- Al₃Sc (scandium trialuminide) in No. 221, L1₂ structure, uniaxial deformation normal to (110) with the transverse lattice parameters held fixed: DFT (r2SCAN) strain energy at 18% tensile strain 185.6 meV atom⁻¹, strain energy at 21% tensile strain 231.1 meV atom⁻¹
- Mo3Al in Pm-3n, Cr3Si-type structure, in tension along [111], other stresses relaxed: DFT (r2SCAN) strain energy at 15% tensile strain 235.1 meV atom⁻¹, strain energy at 17.5% tensile strain 303.6 meV atom⁻¹, strain energy at 20% tensile strain 375.2 meV atom⁻¹, strain energy at 22.5% tensile strain 447.5 meV atom⁻¹, strain energy at 25% tensile strain 518.0 meV atom⁻¹